Computed values

BaLa2O3 (P-3m1) was studied in r²SCAN, where its V/N equals 18.2 Å³ per atom.